## cubic TaCoIrCu (F-43m)
DFT-r2SCAN results
lightness (L*): 77
CIELAB a*: 0.00
CIELAB b* (+ yellow, − blue): 5
C* (CIELAB color): 5

## tetragonal Ni8Al (I4/mmm)
DFT-r2SCAN results
lightness (L*): 85
CIELAB a*: -1
CIELAB b* (+ yellow, − blue): 3
C* (CIELAB color): 3

## orthorhombic SrMg5Sn2 (Immm)
DFT-r2SCAN results
lightness (L*): 81
CIELAB a*: 2
CIELAB b* (+ yellow, − blue): -5
C* (CIELAB color): 5

## cubic WCr (Pm-3m)
DFT-r2SCAN results
lightness (L*): 81
CIELAB a*: -1
CIELAB b* (+ yellow, − blue): -1
C* (CIELAB color): 1

## tetragonal BaPd3As (P4/nmm)
DFT-r2SCAN results
lightness (L*): 75
CIELAB a*: -1
CIELAB b* (+ yellow, − blue): 11
C* (CIELAB color): 11

## tetragonal Sc2ZnIn (P4/mmm)
DFT-r2SCAN results
lightness (L*): 78
CIELAB a*: 0.00
CIELAB b* (+ yellow, − blue): 4
C* (CIELAB color): 4

## YCo3Cu2 (P6/mmm)
DFT-r2SCAN results
lightness (L*): 81
CIELAB a*: 0.00
CIELAB b* (+ yellow, − blue): 2
C* (CIELAB color): 2

## tetragonal Y2Pt3CuAl4 (P-4m2)
DFT-r2SCAN results
lightness (L*): 83
CIELAB a*: 0.00
CIELAB b* (+ yellow, − blue): 11
C* (CIELAB color): 11

## NdPtSn (Pnma)
DFT-r2SCAN results
lightness (L*): 71
CIELAB a*: 3
CIELAB b* (+ yellow, − blue): 1
C* (CIELAB color): 4

## tetragonal Y2Ag3AuAl4 (P-4m2)
DFT-r2SCAN results
lightness (L*): 72
CIELAB a*: 10
CIELAB b* (+ yellow, − blue): 0.00
C* (CIELAB color): 10

## tetragonal La2MgAu4Ge3 (P-4m2)
DFT-r2SCAN results
lightness (L*): 77
CIELAB a*: 0.00
CIELAB b* (+ yellow, − blue): 0.00
C* (CIELAB color): 1

## Pd3AgSb8 (R-3)
DFT-r2SCAN results
lightness (L*): 83
CIELAB a*: 0.00
CIELAB b* (+ yellow, − blue): -2
C* (CIELAB color): 2

## TiNi3Zn2 (P4/mmm)
DFT-r2SCAN results
lightness (L*): 78
CIELAB a*: 2
CIELAB b* (+ yellow, − blue): 5
C* (CIELAB color): 5

## tetragonal Ta3Te2 (I4/mmm)
r²SCAN+rVV10 results
lightness (L*): 74
CIELAB a*: 0.00
CIELAB b* (+ yellow, − blue): 3
C* (CIELAB color): 3

## orthorhombic ScZrPt4Si2 (Amm2)
DFT-r2SCAN results
lightness (L*): 77
CIELAB a*: -2
CIELAB b* (+ yellow, − blue): -1
C* (CIELAB color): 2

## tetragonal Ba2SrAlO (P4/mmm)
r²SCAN+rVV10 results
lightness (L*): 69
CIELAB a*: -2
CIELAB b* (+ yellow, − blue): 3
C* (CIELAB color): 4

## tetragonal lanthanum diarsenide (I4_1/amd)
DFT-r2SCAN results
lightness (L*): 74
CIELAB a*: 3
CIELAB b* (+ yellow, − blue): 1
C* (CIELAB color): 3

## orthorhombic Y2Zn3Si (Pmm2)
DFT-r2SCAN results
lightness (L*): 72
CIELAB a*: 7
CIELAB b* (+ yellow, − blue): 15
C* (CIELAB color): 16

## tetragonal Fe2RuZnN (P4/mmm)
DFT-r2SCAN results
lightness (L*): 77
CIELAB a*: 3
CIELAB b* (+ yellow, − blue): 2
C* (CIELAB color): 3

## orthorhombic Mg2Cu4Al3 (Cmce)
DFT-r2SCAN results
lightness (L*): 81
CIELAB a*: 8
CIELAB b* (+ yellow, − blue): -6
C* (CIELAB color): 10

## Sr3Ni3Ga4 (R3m)
DFT-r2SCAN results
lightness (L*): 76
CIELAB a*: 2
CIELAB b* (+ yellow, − blue): 4
C* (CIELAB color): 5

## tetragonal Y2IrZnC (P4/mmm)
DFT-r2SCAN results
lightness (L*): 75
CIELAB a*: 3
CIELAB b* (+ yellow, − blue): 2
C* (CIELAB color): 3

## orthorhombic VW6Mo5 (Immm)
DFT-r2SCAN results
lightness (L*): 79
CIELAB a*: 1
CIELAB b* (+ yellow, − blue): 0.00
C* (CIELAB color): 1

## ZrAgZn10 (Pmmm)
DFT-r2SCAN results
lightness (L*): 80
CIELAB a*: -1
CIELAB b* (+ yellow, − blue): -5
C* (CIELAB color): 5